## a-InGaO (In:Ga = 1:5), Ga atom (with a share of the trapped electrons; neighbours O at 1.92, 1.95 and 1.96 Å; H at 2.03 Å; nearest metal Ga at 2.38 Å; 1.36 Å from the defect) at an O vacancy holding one H (charge -1; as H on metal; the missing O was bonded to 3 Ga; nearest metals Ga at 1.4 Å, Ga at 1.9 Å, Ga at 2.0 Å, Ga at 3.2 Å and Ga at 3.5 Å)
r²SCAN results
remark: a learned potential made the glass; metals trap two of the electrons, and in HSE06 such forms are almost never as stable as charge +1
gain of s electrons in the atom's sphere (relative to the same atom without the defect): 0.12

## low-density a-InGaZnO4 (ρ = 4.75 g/cm³), In atom (neighbours O at 2.09, 2.17, 2.19, 2.34, 2.36 and 2.40 Å; nearest metal Ga at 3.00 Å; 5.04 Å from the defect) at an O vacancy holding one H (charge 0; as H on metal; the missing O was bonded to 2 In and 1 Zn; nearest metals In at 2.1 Å, Zn at 2.2 Å, In at 2.4 Å, Ga at 3.1 Å and Ga at 3.8 Å)
HSE06 on r2SCAN geometries results
remark: not checked against measurements; a learned potential made the glass; it may ionize in a larger cell; this method's Ga and In couplings were 30 to 70% too small in two measured radicals; the isotropic part lacks core polarization; this form is never the stable one in HSE06
isotropic ¹¹⁵In hyperfine coupling: 340 MHz
principal ¹¹⁵In hyperfine value (smallest in size): 333 MHz
principal ¹¹⁵In hyperfine value (middle in size): 334 MHz
principal ¹¹⁵In hyperfine value (largest in size): 354 MHz

## amorphous Ga-Zn oxide (Ga:Zn = 1:1), Zn atom (neighbours O at 1.94, 2.02, 2.18 and 2.22 Å; nearest metal Zn at 2.78 Å; 3.61 Å from the defect) at an O vacancy holding one H (charge 0; as H on metal; the missing O was bonded to 1 Ga and 3 Zn; nearest metals Zn at 1.7 Å, Zn at 2.0 Å, Ga at 2.2 Å, Zn at 2.7 Å and Zn at 3.0 Å)
HSE06 on r2SCAN geometries results
remark: a learned potential made the glass; it may ionize in a larger cell; this form is never the stable one in HSE06
net s spin on the atom (in its PAW sphere): 0.073 electrons
net p spin on the atom (in its PAW sphere): 0.042 electrons
net d spin on the atom (in its PAW sphere): 0.009 electrons

## alpha-Al2O3 (R-3c), Si on Al's site next to interstitial H, net spin 1 μB at charge -1 and 0 μB at charge -2, in a metastable form at charge -2
HSE06 results
remark: such barriers missed their lab check, and real ones can be far lower
classical capture barrier from the configuration-coordinate curves (electron capture at charge -1): 0.09 eV
Marcus capture barrier (electron capture at charge -1): 0.08 eV

## reaction Sc(MeCp)3* → Sc(cyclo[C(CH2)CHCHCHCH])(MeCp)2* + H* on Al/Sc-terminated Al3Sc(111) precovered with 15.3 Al per nm², cell cross-section 2.03 nm^2
RPBE//rev-vdW-DF2 results
remark: the surface itself rearranges; it binds differently on the clean surface
energy of the transition state less that on the clean surface, both relative to the gas: 0.07 eV

## rhombohedral Bi2Te3 (R-3m), Mg in an interstitial position, dopant-favourable growth limit, μ_Mg − μ_Mg(elemental) = -1.61 eV
r2SCAN+rVV10 with HSE06 band edges + a hydrogenic model with r2SCAN's band mass results
remark: a lower state may be missing; not checked against measurements
formation energy with Fermi level at valence band top (charge +1): 0.49 eV
formation energy with Fermi level at valence band top (charge 0): 1.33 eV

## BeO (P63mc), wurtzite structure, in tension along [2-1-10], other stresses relaxed
r²SCAN results
remark: past the first instability in r2SCAN
strain energy (at 22.5% tensile strain): 267.0 meV/atom
strain energy (at 25% tensile strain): 310.8 meV/atom
strain energy (at 27.5% tensile strain): 354.3 meV/atom
strain energy (at 30% tensile strain): 396.9 meV/atom
strain energy (at 32.5% tensile strain): 438.0 meV/atom

## CsCl-type RuSi(110) slab with one Nb-for-Si substitution 4.2 Å below its Ru/Si-terminated surface
rev-vdW-DF2 results
height of Nb above the clean surface's top atoms: -4.16 Å
displacement of Nb from the lattice site: 0.06 Å
distance from Nb to the nearest Ru: 2.55 Å
distance from Nb to the nearest Si: 2.93 Å
Bader charge of Nb: 1.30 e
largest displacement of a host atom: 0.12 Å

## gas-phase electron-impact dissociative ionization of BCl3·py to BCl2·py⁺ + a neutral Cl atom, with 2 electrons outgoing, py: pyridine
CCSD(T)//ωB97X-D3(BJ) results
remark: not checked against measurements
thermochemical threshold energy at 0 K: 9.76 eV

## bare Pd(111) substrate, ordered monolayer of the phosphonic acid C6H7O3P (R-PO(OH)2 → RPO3H* + ½ H2, R = phenyl), coverage 4.36 molecules nm⁻², 2 per surface cell
rev-vdW-DF2 results
remark: not checked against measurements; r2SCAN+rVV10's magnetism here may be an artefact; without spin, though the layer may be magnetic
reaction energy per molecule (from the uncoated surface and the gas, negative if favourable): -1.25 eV
reaction energy per area (from the uncoated surface and the gas, negative if favourable): -5.5 eV/nm²

## the reaction Ti(N(CH3)2)3(Cp)* → Ti(N(CH3)2)3* + (Cp)* on Si-terminated C54-TiSi2(111) precovered with 17.6 Ti per nm², 1.82 nm² cell
optB88-vdW//rev-vdW-DF2 results
remark: the same calculation in rev-vdW-DF2 missed its lab check on clean surfaces' barriers; the program warned about an electronic state
energy of the transition state relative to the gas-phase reactant: -3.54 eV

## MgZnO2 (Pmc21), Pd on Mg's site, an ordered alloy
HSE06 results
remark: less sure for a partly filled d or f shell; the host's gap may be too narrow
transition level above valence band (+2/+1): 0.38 eV
transition level below conduction band (+2/+1): 3.48 eV
transition level above valence band (+1/0): 1.61 eV
transition level below conduction band (+1/0): 2.26 eV
transition level above valence band (0/-1): 3.13 eV
transition level below conduction band (0/-1): 0.74 eV

## OsAl (Pm-3m), La migration by the vacancy mechanism, on Al's site, paired with a vacancy of Al
PBEsol on r2SCAN geometries results
remark: the same calculation in r2SCAN missed its lab check; an upper bound
activation energy of diffusion at a fixed vacancy concentration: 3.49 eV

## a-SiO_x with x = 1.75 (simulation cell: Si40O70), reaction Si-Si + H2 → Si-H + H-Si of one molecule with one Si-Si bond, 2.37 Å bond (chosen for low TS and low product), Si attacked with 3 O and 1 Si neighbours, leaving Si with 3 O and 1 Si neighbours at 107°, 110° and 112° to the bond
transition-state theory on r2SCAN+rVV10 results
remark: not checked against measurements; the glass is a bond-switching model; other bonds change too; may be several orders of magnitude too high; no tunnelling or back reaction
log10 of the rate constant in s⁻¹ (once the molecule is beside the bond, 25 °C): -31.1
log10 of the rate per bond in s⁻¹ (in equilibrium with the gas at 1 bar, 25 °C): -33.7

## surface reaction CCCHCC(ads) → CCCCC(ads) + H(ads) on Al/Co-terminated CoAl(110) initially covered with 3.3 I adatoms per nm², cell cross-section 0.91 nm^2
r2SCAN+rVV10//rev-vdW-DF2 results
remark: the same calculation in rev-vdW-DF2 missed its lab check on clean surfaces' barriers; the slab's lower magnetic state isn't used
activation barrier from the adsorbed reactant: 2.30 eV
reverse activation barrier from the separately adsorbed products: 1.80 eV
energy of the transition state less that on the clean surface, both relative to the gas: 1.60 eV

## CCO adsorbed on CHC-precovered Rh(111) with 3.0 CHC per nm², cell cross-section 1.01 nm^2
RPBE//rev-vdW-DF2 results
remark: the same calculation in rev-vdW-DF2 missed its lab check on clean surfaces
formation energy (against CH4(g), H2O(g) and H2(g)): 3.67 eV
change in adsorption energy from the clean surface (positive if weaker): 0.23 eV

## an antiparallel bilayer of HfS2 sliding from AbC AcB to AbC BaC stacking, sites lettered from the bottom, anions in capitals
optB86b-vdW results
remark: not checked against measurements; this method probably binds layers somewhat too strongly
interlayer binding energy: 20.71 meV/Å²
sliding barrier: 11.67 meV per unit cell
sliding barrier per area: 1.033 meV/Å²

## wurtzite GaN (P63mc), Li on Ga's site next to Zn on Ga's site, net spin 1 μB at charge -2 and 0 μB at charge -3
r²SCAN results
remark: the pair isn't bound at some charges; such values missed their lab check
emission width at 0 K (hole capture at charge -3): 0.33 eV

## (101)-oriented alpha-cristobalite SiO2 with 4.9 Q3 Si-OH surface sites per nm², band of the Si-O stretch of OH bonded to Hf and Si (one mode per cell) at the reacting site before the step O-Hf(OMe)3* + H2S → O-Hf(OMe)2(SH)* + MeOH (earlier: Hf(OMe)4 monomer binds at O-H and loses OMe as MeOH), supercell cross-section 1.6 nm²
r2SCAN+rVV10 results
remark: such values missed their lab check in r2SCAN+rVV10
harmonic wavenumber: 853 cm-1
harmonic wavenumber with D in place of H: 858 cm-1

## ordered Ga0.5Al0.5Sb (P-4m2), P in an interstitial position, chemically ordered alloy
DD-RSH-CAM results
remark: a lower state may be missing; this method missed its lab check
highest stable charge: 1 e
lowest stable charge: -1 e

## a-InZnO (In:Zn = 1:5), H atom (neighbours Zn at 1.75 Å (which has 2 O), Zn at 1.87 Å (3 O); nearest O at 2.94 and 3.02 Å) at an O vacancy holding one H (charge 0; as H on metal; the missing O was bonded to 1 In and 3 Zn; nearest metals Zn at 1.7 Å, Zn at 2.0 Å, Zn at 2.2 Å, In at 2.7 Å and Zn at 3.2 Å)
HSE06 on r2SCAN geometries results
remark: a learned potential made the glass
net s spin on the atom (in its PAW sphere): 0.031 electrons

## a-GaZnO (Ga:Zn = 5:1), Ga atom (neighbours O at 1.84, 1.84 and 1.87 Å; H at 1.55 Å; nearest metal Ga at 2.78 Å; 1.55 Å from the defect) at an O vacancy holding two H (charge 0; as two H on metals; the missing O was bonded to 3 Ga; nearest metals Ga at 1.7 Å, Ga at 1.9 Å, Ga at 2.3 Å, Ga at 3.3 Å and Ga at 3.4 Å)
HSE06 ΔSCF on r2SCAN geometries results
remark: not checked against measurements; a learned potential made the glass
core-level Ga 2p binding-energy shift (relative to its element's mean in the defect-free film): -0.11 eV

## a-InGaO (In:Ga = 1:2), O atom (bonded to 1 In and 2 Ga; 3.16 Å from the defect) at an O vacancy (charge +2; the missing O was bonded to 1 In and 2 Ga; nearest metals Ga at 2.4 Å, In at 2.5 Å, Ga at 2.5 Å, In at 3.1 Å and Ga at 3.6 Å)
LAK on r2SCAN geometries results
remark: such values missed their lab check; a learned potential made the glass; includes a lasting rearrangement of the glass
quadrupole coupling C_Q of ¹⁷O: 5.59 MHz

## SiO2/Si(110) interface, O atom (bonded to 1 Si at 1.61 Å and 1 As at 1.77 Å with an angle of 150°; bonded to the added As; 1.9 Å into the amorphous SiO2 from the interface) at a Si dangling bond (backed by two O and one Si) with As in place of the Si (charge 0; 1.5 Å into the amorphous SiO2 from the interface) in a stack
r2SCAN ΔSCF on HSE06 geometries results
remark: atoms' shifts narrowly missed their lab check; one small model of the interface
core-level O 1s binding-energy shift (relative to the mean line inside the amorphous SiO2 without the defect): -1.28 eV